Simulation summary

crystal, symmetry, system, theory, result
C5H5I3GaN, "P2_1/c, no. 14", in the C5H5Br3GaN lattice, DD-RSH-CAM, calculated smallest direct gap 4.699 eV
Ga5N2PAs2, "R3m, no. 160", -, rSCAN, density of states within about 0.2 eV of the Fermi level 0.053 states/eV per atom
ScTi2As, "Cmcm, no. 63", -, WC, density of states within about 0.2 eV of the Fermi level 1.158 states/eV per atom; spin polarisation near the Fermi level 3.77 %; largest spin moment on one atom 0.305 μB
Cu2Cr3SbS8, R-3m, -, HSE12, net moment 0.64 μB per atom